Computed values

Q: What does MACE-MPA-0 (machine-learned potential) give for Ta2TiNb3Pt2 in C2?
A: The volume is 17.1 Å³ per atom.

Q: What does DFT-r2SCAN give for RhPd₂In₆ in P3̄m1, trigonal?
A: The volume is 21.5 Å³ per atom.

Task: estimate the MACE-MPA-0 (machine-learned potential) result for RbZnAuTe₂ in Cmme, orthorhombic.
Answer: volume 35.1 Å³ per atom

Q: What does DFT-r2SCAN give for Pt₂AgGa in Fmmm, orthorhombic?
A: The volume is 15.4 Å³ per atom.

Task: estimate the PET-OMat-S (machine-learned potential) result for Ca₃RhCu in Pmmn, orthorhombic.
Answer: volume 25.5 Å³ per atom

Q: What does MEAM (force field) give for MnFe₃Ni in R3m, rhombohedral?
A: The volume is 11.8 Å³ per atom.

Q: What does DFT-PBEsol give for ScHfIr2 in Immm?
A: The volume is 16.6 Å³ per atom.

Task: estimate the PET-OMAD-S (machine-learned potential) result for HfNb₂WSi₂ in Fmm2, orthorhombic.
Answer: volume 16.0 Å³ per atom

Task: estimate the MACE-MPA-0 (machine-learned potential) result for FeCo2Al8 in Immm (remark: not the ground state).
Answer: volume 13.4 Å³ per atom

Q: What does DFT-HSE06 give for K₂ScInO₄ in P2/m, monoclinic?
A: The volume is 14.2 Å³ per atom.

Task: estimate the DFT-HSE06 result for NaSbSeS in P2/m.
Answer: volume 24.2 Å³ per atom

Q: What does PET-OMat-S (machine-learned potential) give for Al₂InAs₃ in Cmc2₁, orthorhombic?
A: The volume is 25.3 Å³ per atom.